Simulation summary

| Compound | System | Functional | Remark | Result |
|---|---|---|---|---|
| amorphous In-Ga-Zn-O (In:Ga:Zn = 1:3:2) | In atom (bonded to 6 O; 2.78 Å from the defect) at an O vacancy (charge +2; the missing O was bonded to 1 In, 1 Ga and 2 Zn; nearest metals Ga at 1.9 Å, Zn at 2.3 Å, Zn at 2.3 Å, In at 2.8 Å and Zn at 3.4 Å) | LAK on r2SCAN geometries | such values missed their lab check, which had only other elements; a learned potential made the glass | ¹¹⁵In C_Q 267 MHz |
| amorphous In-Ga-Zn-O (In:Ga:Zn = 3:1:1) | In atom (bonded to 5 O; 2.63 Å from the defect) at an O vacancy (charge +2; the missing O was bonded to 3 In and 1 Zn; nearest metals Zn at 2.1 Å, In at 2.3 Å, In at 2.4 Å, In at 2.6 Å and Ga at 3.8 Å) | HSE06 on r2SCAN geometries | such values missed their lab check, which had only other elements; a learned potential made the glass | ¹¹⁵In C_Q -289 MHz |
| non-crystalline In2O3 | In atom (with a share of the trapped electrons; neighbours O at 2.21, 2.22, 2.24, 2.29 and 2.49 Å; nearest metal In at 2.99 Å; 1.98 Å from the defect) at an O vacancy with one H 2.5 Å away (charge -1; as H on metal; the missing O was bonded to 3 In; the metals nearest to the vacant site are In at 1.7 Å, In at 2.0 Å, In at 2.5 Å, In at 3.3 Å and In at 4.0 Å) | HSE06 on r2SCAN geometries | such values missed their lab check, which had only other elements; a learned potential made the glass; it may ionize in a larger cell; metals trap two of the electrons, and in HSE06 such forms are almost never as stable as charge +1 | ¹¹⁵In C_Q 213 MHz; EFG asymmetry parameter η 0.19 |
| amorphous indium zinc oxide with an atomic In:Zn ratio of 2:1 | In atom (neighbours O at 2.08, 2.10, 2.11, 2.14 and 2.63 Å; H at 1.98 Å; nearest metal In at 3.31 Å; 1.98 Å from the defect) at an O vacancy holding two H (charge +2; as one H on metal and a hydroxyl; the missing O was bonded to 3 In and 1 Zn; nearest metals In at 2.1 Å, In at 2.1 Å, In at 2.6 Å, Zn at 2.9 Å and In at 3.2 Å) | r2SCAN | such values missed their lab check, which had only other elements; a learned potential made the glass | ¹¹⁵In C_Q 198 MHz; EFG asymmetry parameter η 0.79 |
| amorphous In-Ga-Zn-O (In:Ga:Zn = 3:1:2) | In atom (bonded to 5 O; to 6 O without the defect; 2.46 Å from the defect) at an O vacancy (charge +2; the missing O was bonded to 4 In; nearest metals In at 2.3 Å, In at 2.4 Å, In at 2.5 Å, In at 2.6 Å and Ga at 3.5 Å) | r2SCAN | such values missed their lab check, which had only other elements; a learned potential made the glass; the sign means little, as η is near 1 | ¹¹⁵In C_Q -126 MHz; EFG asymmetry parameter η 0.90 |
| amorphous indium zinc oxide with an atomic In:Zn ratio of 5:1 | In atom (bonded to 6 O at 2.06 to 2.61 Å), pristine, quenched model 4 | r2SCAN with semicore states | such values missed their lab check, which had only other elements; a learned potential made the glass | ¹¹⁵In C_Q 152 MHz |
| amorphous In-Ga oxide (In:Ga = 1:2) | In atom (bonded to 5 O at 2.03 to 2.32 Å), defect-free, quenched sample 7 | LAK on r2SCAN geometries | such values missed their lab check, which had only other elements; a learned potential made the glass | ¹¹⁵In C_Q -256 MHz |
| InGaZnO4 quenched into the amorphous state at 3 K ps⁻¹ | In atom (bonded to 5 O; 3.95 Å from the defect) at an O vacancy holding one H (charge -1; as H on metal; the missing O was bonded to 1 In, 1 Ga and 2 Zn; nearest metals Zn at 1.3 Å, Ga at 1.9 Å, Zn at 1.9 Å, In at 2.6 Å and Ga at 3.2 Å) | HSE06 on r2SCAN geometries | such values missed their lab check, which had only other elements; a learned potential made the glass; it may ionize in a larger cell; metals trap two of the electrons, and in HSE06 such forms are almost never as stable as charge +1; the sign means little, as η is near 1 | ¹¹⁵In C_Q -95 MHz |
| amorphous In-Ga-Zn-O (In:Ga:Zn = 4:1:1) | In atom (bonded to 6 O; 3.68 Å from the defect) at an O vacancy with one H 2.9 Å away (charge -1; as H on metal; the missing O was bonded to 3 In and 1 Zn; the metals nearest to the vacant site are In at 1.9 Å, In at 2.1 Å, Zn at 2.2 Å, In at 2.2 Å and In at 3.6 Å) | r2SCAN | such values missed their lab check, which had only other elements; a learned potential made the glass; it may ionize in a larger cell; metals trap two of the electrons, and in HSE06 such forms are almost never as stable as charge +1 | ¹¹⁵In C_Q 115 MHz; EFG asymmetry parameter η 0.83 |
| amorphous In-Ga-Zn-O (In:Ga:Zn = 2:1:1) | In atom (bonded to 6 O; 2.63 Å from the defect) at interstitial H (charge +1; as a hydroxyl; nearest metals Ga at 2.3 Å, In at 2.6 Å, In at 2.8 Å, Ga at 3.1 Å and In at 3.2 Å) | LAK on r2SCAN geometries | such values missed their lab check, which had only other elements; a learned potential made the glass; includes a lasting rearrangement of the glass | ¹¹⁵In C_Q 119 MHz |
| amorphous In-Ga-Zn-O (In:Ga:Zn = 2:3:1) | In atom (bonded to 6 O; 2.92 Å from the defect) at interstitial H (charge +1; as a hydroxyl; nearest metals In at 2.5 Å, In at 2.6 Å, In at 2.8 Å, In at 2.9 Å and Ga at 3.1 Å) | HSE06 on r2SCAN geometries | such values missed their lab check, which had only other elements; a learned potential made the glass | ¹¹⁵In C_Q 146 MHz |
| amorphous In-Ga-Zn-O (In:Ga:Zn = 10:1:1) | In atom (neighbours O at 2.15, 2.17, 2.22 and 2.43 Å; H at 1.73 Å; nearest metal Ga at 3.17 Å; 1.73 Å from the defect) at an O vacancy holding two H (charge 0; as two H on metals; the missing O was bonded to 3 In and 1 Ga; nearest metals Ga at 1.8 Å, In at 2.3 Å, In at 2.4 Å, In at 2.5 Å and In at 3.6 Å) | LAK on r2SCAN geometries | such values missed their lab check, which had only other elements; a learned potential made the glass; includes a lasting rearrangement of the glass | ¹¹⁵In C_Q -389 MHz; EFG asymmetry parameter η 0.83 |
| amorphous indium gallium oxide with an atomic In:Ga ratio of 2:1 | In atom (neighbours O at 2.12, 2.17, 2.20, 2.23 and 2.48 Å; H at 1.83 Å; nearest metal In at 3.23 Å; 1.83 Å from the defect) at interstitial H (charge -1; as H on metal; nearest metals In at 1.8 Å, In at 2.0 Å, In at 3.0 Å, In at 3.4 Å and Ga at 3.5 Å) | r2SCAN | such values missed their lab check, which had only other elements; a learned potential made the glass; usually not the lowest form at this charge; includes a lasting rearrangement of the glass | ¹¹⁵In C_Q 219 MHz; EFG asymmetry parameter η 0.82 |
| amorphous In-Ga oxide (In:Ga = 3:1) | In atom (bonded to 5 O at 2.00 to 2.23 Å), defect-free, quenched sample 6 | LAK on r2SCAN geometries | such values missed their lab check, which had only other elements; a learned potential made the glass | ¹¹⁵In C_Q 240 MHz |
| amorphous In-Ga-Zn-O (In:Ga:Zn = 1:3:6) | In atom (bonded to 6 O; 3.86 Å from the defect) at an O vacancy (charge 0; the missing O was bonded to 1 Ga and 3 Zn; nearest metals Zn at 1.7 Å, Zn at 1.7 Å, Zn at 1.9 Å, Ga at 2.1 Å and Ga at 3.3 Å) | LAK on r2SCAN geometries | such values missed their lab check, which had only other elements; a learned potential made the glass | ¹¹⁵In C_Q 174 MHz |
| amorphous In-Ga-Zn-O (In:Ga:Zn = 3:2:1) | In atom (bonded to 4 O and 1 H; to 5 O without the defect; 1.86 Å from the defect) at interstitial H (charge -1; as H on metal; nearest metals Zn at 1.7 Å, In at 1.8 Å, In at 2.6 Å, In at 3.3 Å and Ga at 3.7 Å) | HSE06 on r2SCAN geometries | such values missed their lab check, which had only other elements; a learned potential made the glass; usually not the lowest form at this charge | ¹¹⁵In C_Q -155 MHz |
| amorphous In-Ga-Zn-O (In:Ga:Zn = 5:1:6) | In atom (bonded to 6 O; 3.96 Å from the defect) at interstitial H (charge +1; as a hydroxyl; nearest metals In at 2.6 Å, In at 2.7 Å, In at 2.7 Å, Zn at 2.9 Å and Ga at 2.9 Å) | HSE06 on r2SCAN geometries | such values missed their lab check, which had only other elements; a learned potential made the glass; includes a lasting rearrangement of the glass | ¹¹⁵In C_Q -123 MHz |
| amorphous indium gallium oxide with an atomic In:Ga ratio of 1:1 | In atom (bonded to 6 O at 2.11 to 2.28 Å), pristine, quenched model 7 | r2SCAN with semicore states | such values missed their lab check, which had only other elements; a learned potential made the glass | ¹¹⁵In C_Q 132 MHz |
| amorphous In-Ga-Zn-O (In:Ga:Zn = 5:1:3) | In atom (bonded to 5 O at 2.11 to 2.23 Å), pristine, quenched model 6 | LAK on r2SCAN geometries | such values missed their lab check, which had only other elements; a learned potential made the glass; the sign means little, as η is near 1 | ¹¹⁵In C_Q 167 MHz |
| amorphous In-Ga-Zn-O (In:Ga:Zn = 2:1:3) | In atom (bonded to 5 O; 2.29 Å from the defect) at an O vacancy (charge +2; the missing O was bonded to 3 In and 1 Zn; nearest metals In at 2.3 Å, In at 2.3 Å, In at 2.4 Å, Zn at 2.8 Å and Zn at 3.3 Å) | r2SCAN | such values missed their lab check, which had only other elements; a learned potential made the glass | ¹¹⁵In C_Q 277 MHz; EFG asymmetry parameter η 0.34 |
| amorphous indium zinc oxide with an atomic In:Zn ratio of 1:2 | In atom (bonded to 6 O; 3.86 Å from the defect) at interstitial H (charge -1; as a hydroxyl; nearest metals Zn at 2.5 Å, Zn at 2.6 Å, Zn at 2.6 Å, In at 2.7 Å and In at 2.7 Å) | LAK on r2SCAN geometries | such values missed their lab check, which had only other elements; a learned potential made the glass; it may ionize in a larger cell; metals trap two of the electrons, and in HSE06 such forms are almost never as stable as charge +1; includes a lasting rearrangement of the glass | ¹¹⁵In C_Q 113 MHz |
| amorphous In-Ga-Zn oxide (In:Ga:Zn = 4:2:3) | In atom (bonded to 5 O; to 6 O without the defect; 2.57 Å from the defect) at an O vacancy holding one H (charge -1; as H on metal; the missing O was bonded to 1 In, 1 Ga and 1 Zn; nearest metals Ga at 1.8 Å, Zn at 2.5 Å, In at 2.6 Å, Zn at 3.0 Å and In at 3.5 Å) | HSE06 on r2SCAN geometries | such values missed their lab check, which had only other elements; a learned potential made the glass; it may ionize in a larger cell; metals trap two of the electrons, and in HSE06 such forms are almost never as stable as charge +1 | ¹¹⁵In C_Q -197 MHz |